Crystal & Space group & Functional & CBM effective mass [m₀] \\
\hline
Na₂MnGeSe₄ & I4̄ & r²SCAN+rVV10 & 1.50 \\
Na₂CaMnBr₆ & R3 & r²SCAN+U+rVV10 & 28.00 \\